{"compound": "AlGaIn2Se6", "space_group": "P-6m2", "method": "r2SCAN", "modulus of rigidity (Hill average) [GPa]": 23.70, "Hill-averaged Young's modulus [GPa]": 63.53, "C11 [GPa]": 93.33, "C12 [GPa]": 68.71, "C13 [GPa]": 37.49, "C33 [GPa]": 122.5}
{"compound": "AlTi2Mo", "space_group": "Fm-3m", "method": "PET-OMat-S (machine-learned potential)", "modulus of rigidity (Hill average) [GPa]": 46.57, "Hill-averaged Young's modulus [GPa]": 126.4, "C11 [GPa]": 191.9, "C12 [GPa]": 125.2, "C44 [GPa]": 58.24, "Poisson's ratio from the Hill-averaged bulk and shear moduli": 0.357}
{"compound": "Cu7HgS6Te2", "space_group": "P3m1", "method": "SevenNet-0 (machine-learned potential)", "modulus of rigidity (Hill average) [GPa]": 9.15, "Hill-averaged Young's modulus [GPa]": 26.35, "C11 [GPa]": 79.65, "C12 [GPa]": 68.18, "C13 [GPa]": 62.08, "C33 [GPa]": 109.0}
{"compound": "NbKS3", "space_group": "R3m", "method": "PBEsol", "modulus of rigidity (Hill average) [GPa]": 18.79, "Hill-averaged Young's modulus [GPa]": 50.72, "C11 [GPa]": 98.37, "C12 [GPa]": 42.56, "C13 [GPa]": 37.42}